DFT results

Ba3GaSn3 (#12) by DFT-r2SCAN (remark: metallic, and in good metals electrons carry most of the heat) -> B/G 1.68, longitudinal wave velocity 3.13 km/s, speed of sound (transverse waves) 1.80 km/s, average speed of sound 2.00 km/s, Debye temperature 181 K, κ_min 0.35 W m⁻¹ K⁻¹
C18H32CuN2O8P2 (#2) by r2SCAN+rVV10 -> B/G 2.11, longitudinal wave velocity 4.61 km/s, speed of sound (transverse waves) 2.48 km/s, average speed of sound 2.77 km/s, Debye temperature 402 K, κ_min 1.3 W m⁻¹ K⁻¹